Crystal & Symmetry & Functional & Remark & Result \\
\hline
Hf$_2$N$_2$Se & P6$_3$/mmc & LDA & - & shear modulus (Hill average) 82.71 GPa; Young's modulus (Hill average) 215.6 GPa; elastic constant C11 301.3 GPa; elastic constant C12 166.2 GPa; elastic constant C13 108.0 GPa \\
Cd$_3$ZnSTe$_3$ & P3m1 & PBEsol & - & shear modulus (Hill average) 11.50 GPa; Young's modulus (Hill average) 31.74 GPa; elastic constant C11 54.27 GPa; elastic constant C12 39.43 GPa; elastic constant C13 32.37 GPa; elastic constant C33 83.86 GPa \\
Al$_2$MnS$_2$Se$_2$ & P1 & PBEsol & - & shear modulus (Hill average) 20.95 GPa; Young's modulus (Hill average) 53.43 GPa; largest spin moment on one atom 4.134 μB; Poisson's ratio (Hill average) 0.275; longitudinal speed of sound in a polycrystal 4.401 km/s; transverse speed of sound in a polycrystal 2.452 km/s \\
OsNbLiSi & F$\bar{4}$3m & LDA & - & shear modulus (Hill average) 102.1 GPa; Young's modulus (Hill average) 264.6 GPa; elastic constant C11 299.4 GPa; elastic constant C12 173.6 GPa; elastic constant C44 141.3 GPa; Poisson's ratio (Hill average) 0.295 \\
InAgTe$_2$ & R3m & PET-OMat-S (machine-learned potential) & - & shear modulus (Hill average) 9.42 GPa; Young's modulus (Hill average) 25.83 GPa; elastic constant C11 52.46 GPa; elastic constant C12 32.87 GPa; elastic constant C13 20.45 GPa; elastic constant C33 49.28 GPa \\
La$_3$ZnO & Pm$\bar{3}$m & SG4 & - & shear modulus (Hill average) 37.35 GPa; Young's modulus (Hill average) 94.95 GPa; elastic constant C11 135.6 GPa; elastic constant C12 35.94 GPa; elastic constant C44 30.75 GPa; Poisson's ratio (Hill average) 0.271 \\
Ga3AlP2Sb2 & R3m & SevenNet-0 (machine-learned potential) & - & shear modulus (Hill average) 18.30 GPa; Young's modulus (Hill average) 48.67 GPa; elastic constant C11 75.27 GPa; elastic constant C12 34.18 GPa; elastic constant C13 30.46 GPa; elastic constant C33 89.43 GPa \\
Ba2ZnO3 & Pnma & MACE-MPA-0+D3(BJ) (machine-learned potential) & - & shear modulus (Hill average) 38.33 GPa; Young's modulus (Hill average) 97.58 GPa; Poisson's ratio (Hill average) 0.273; longitudinal speed of sound in a polycrystal 4.460 km/s; transverse speed of sound in a polycrystal 2.493 km/s; elastic Debye temperature 318.8 K \\
Ga$_4$InCuS$_8$ & P$\bar{4}$2m & PET-OMAD-S (machine-learned potential) & - & shear modulus (Hill average) 24.40 GPa; Young's modulus (Hill average) 62.27 GPa; elastic constant C11 67.57 GPa; elastic constant C12 48.95 GPa; elastic constant C13 30.76 GPa; elastic constant C33 64.66 GPa \\
Na$_2$Cs$_4$PAs & P$\bar{6}$m2 & PET-MAD-S 1.6 (machine-learned potential) & - & shear modulus (Hill average) 7.57 GPa; Young's modulus (Hill average) 18.72 GPa; elastic constant C11 26.52 GPa; elastic constant C12 9.07 GPa; elastic constant C13 9.16 GPa; elastic constant C33 10.87 GPa \\
GaCuLaMg & F$\bar{4}$3m & PET-MAD-S 1.6 (machine-learned potential) & - & shear modulus (Hill average) 15.62 GPa; Young's modulus (Hill average) 42.94 GPa; elastic constant C11 88.39 GPa; elastic constant C12 41.29 GPa; elastic constant C44 11.80 GPa; Poisson's ratio (Hill average) 0.374 \\
CdHg2ZnTeS3 & Cm & MACE-MPA-0 (machine-learned potential) & - & shear modulus (Hill average) 15.11 GPa; Young's modulus (Hill average) 40.65 GPa; highest zone-centre vibration of the computed cell 262.0 cm⁻¹; energy of mixing from CdHg2ZnTe4 and CdHg2ZnS4 in the Cm structure 53.69 meV/atom; Poisson's ratio (Hill average) 0.345; longitudinal speed of sound in a polycrystal 3.240 km/s \\
SnAgNaMgS$_4$ & I$\bar{4}$ & PBEsol & - & shear modulus (Hill average) 11.63 GPa; Young's modulus (Hill average) 32.21 GPa; elastic constant C11 56.83 GPa; elastic constant C12 43.32 GPa; elastic constant C13 41.54 GPa; elastic constant C33 53.80 GPa \\
SnNa$_2$K$_2$O$_4$ & C2/m & SevenNet-l3i5+D3(BJ) (machine-learned potential) & - & shear modulus (Hill average) 31.84 GPa; Young's modulus (Hill average) 78.77 GPa; Poisson's ratio (Hill average) 0.237; longitudinal speed of sound in a polycrystal 5.110 km/s; transverse speed of sound in a polycrystal 3.000 km/s; elastic Debye temperature 392.9 K \\
NiTi$_3$Co$_4$ & Im$\bar{3}$m & PET-OMat-S (machine-learned potential) & - & shear modulus (Hill average) 50.17 GPa; Young's modulus (Hill average) 136.8 GPa; elastic constant C11 193.7 GPa; elastic constant C12 154.4 GPa; elastic constant C44 92.13 GPa; Poisson's ratio (Hill average) 0.364 \\
Ge$_2$ZrTiO$_8$ & Cmm2 & PBEsol & - & shear modulus (Hill average) 111.1 GPa; Young's modulus (Hill average) 284.9 GPa; Poisson's ratio (Hill average) 0.282; longitudinal speed of sound in a polycrystal 8.207 km/s; transverse speed of sound in a polycrystal 4.518 km/s \\
VLiN$_2$ & I$\bar{4}$2d & PET-MAD-S 1.6 (machine-learned potential) & - & shear modulus (Hill average) 45.24 GPa; Young's modulus (Hill average) 116.2 GPa; elastic constant C11 132.6 GPa; elastic constant C12 50.33 GPa; elastic constant C13 76.87 GPa; elastic constant C33 146.9 GPa \\
Mg6TiO8 & Fm-3m & rigid-ion Morse (force field) & - & shear modulus (Hill average) 82.26 GPa; Young's modulus (Hill average) 206.5 GPa; elastic constant C11 229.0 GPa; elastic constant C12 96.32 GPa; elastic constant C44 95.00 GPa; Poisson's ratio (Hill average) 0.255 \\
MoNaLiO$_4$ & I$\bar{4}$ & SevenNet-0 (machine-learned potential) & - & shear modulus (Hill average) 8.83 GPa; Young's modulus (Hill average) 23.90 GPa; elastic constant C11 35.30 GPa; elastic constant C12 19.34 GPa; elastic constant C13 25.00 GPa; elastic constant C33 37.70 GPa \\
Ni$_3$Ti$_4$ & P6/mmm & PET-OMat-S (machine-learned potential) & - & shear modulus (Hill average) 61.09 GPa; Young's modulus (Hill average) 159.9 GPa; elastic constant C11 254.5 GPa; elastic constant C12 81.97 GPa; elastic constant C13 89.73 GPa; elastic constant C33 222.8 GPa \\
HfZr2Zn3Al6 & C2/m & PET-MAD-S 1.6 (machine-learned potential) & - & shear modulus (Hill average) 71.12 GPa; Young's modulus (Hill average) 172.9 GPa; highest zone-centre vibration of the computed cell 352.9 cm⁻¹; energy of mixing from HfZnAl2 and ZrZnAl2 in the P4/mmm structure -1.668 meV/atom; Poisson's ratio (Hill average) 0.215; longitudinal speed of sound in a polycrystal 5.706 km/s \\
ScTlCl$_2$F$_4$ & C2/m & PBEsol & - & shear modulus (Hill average) 17.36 GPa; Young's modulus (Hill average) 39.18 GPa; Poisson's ratio (Hill average) 0.128; longitudinal speed of sound in a polycrystal 3.012 km/s; transverse speed of sound in a polycrystal 1.967 km/s \\
HfZrAg & P4/nmm & MACE-MPA-0 (machine-learned potential) & - & shear modulus (Hill average) 31.24 GPa; Young's modulus (Hill average) 85.05 GPa; elastic constant C11 153.0 GPa; elastic constant C12 81.56 GPa; elastic constant C13 100.5 GPa; elastic constant C33 97.32 GPa \\
Al$_7$P$_4$As$_3$ & R3 & SevenNet-l3i5 (machine-learned potential) & - & shear modulus (Hill average) 36.95 GPa; Young's modulus (Hill average) 96.05 GPa; elastic constant C11 137.8 GPa; elastic constant C12 55.22 GPa; elastic constant C13 46.45 GPa; elastic constant C33 147.3 GPa \\
MgPbSrO$_2$ICl & Cm & MACE-MPA-0 (machine-learned potential) & - & shear modulus (Hill average) 14.41 GPa; Young's modulus (Hill average) 36.80 GPa; Poisson's ratio (Hill average) 0.276; longitudinal speed of sound in a polycrystal 3.072 km/s; transverse speed of sound in a polycrystal 1.708 km/s; elastic Debye temperature 194.6 K \\
Al$_2$GaIn$_2$Sb$_5$ & R3m & PBEsol & - & shear modulus (Hill average) 24.66 GPa; Young's modulus (Hill average) 63.17 GPa; elastic constant C11 84.21 GPa; elastic constant C12 32.48 GPa; elastic constant C13 26.71 GPa; elastic constant C33 92.13 GPa \\
Fe2Co3Ni & P4mm & SevenNet-0 (machine-learned potential) & - & shear modulus (Hill average) 82.58 GPa; Young's modulus (Hill average) 216.8 GPa; elastic constant C11 328.9 GPa; elastic constant C12 67.27 GPa; elastic constant C13 158.5 GPa; elastic constant C33 334.0 GPa \\
LaAu4In & F-43m & MACE-MPA-0 (machine-learned potential) & - & shear modulus (Hill average) 13.76 GPa; Young's modulus (Hill average) 39.13 GPa; elastic constant C11 94.33 GPa; elastic constant C12 77.45 GPa; elastic constant C44 19.10 GPa; Poisson's ratio (Hill average) 0.421 \\
Zr3IrAu2Zn3 & P-62m & MACE-MPA-0 (machine-learned potential) & - & shear modulus (Hill average) 39.08 GPa; Young's modulus (Hill average) 105.5 GPa; elastic constant C11 207.7 GPa; elastic constant C12 101.1 GPa; elastic constant C13 104.6 GPa; elastic constant C33 107.0 GPa \\
Au$_3$V$_2$Nb$_2$ & P3m1 & PET-OMat-S (machine-learned potential) & not the ground state & shear modulus (Hill average) 54.47 GPa; Young's modulus (Hill average) 146.2 GPa; highest zone-centre vibration of the computed cell 279.4 cm⁻¹; Poisson's ratio (Hill average) 0.342; longitudinal speed of sound in a polycrystal 4.336 km/s; transverse speed of sound in a polycrystal 2.125 km/s \\
AlGaB$_2$Sb$_4$ & Cm & PET-MAD-S 1.6 (machine-learned potential) & - & shear modulus (Hill average) 48.06 GPa; Young's modulus (Hill average) 117.5 GPa; Poisson's ratio (Hill average) 0.223; Vickers hardness (empirical estimate) 7.257 GPa; longitudinal speed of sound in a polycrystal 4.979 km/s; transverse speed of sound in a polycrystal 2.974 km/s \\
BaPdSiGe2 & I4mm & PET-OMat-S (machine-learned potential) & - & shear modulus (Hill average) 34.08 GPa; Young's modulus (Hill average) 87.48 GPa; elastic constant C11 102.5 GPa; elastic constant C12 53.80 GPa; elastic constant C13 48.72 GPa; elastic constant C33 98.53 GPa \\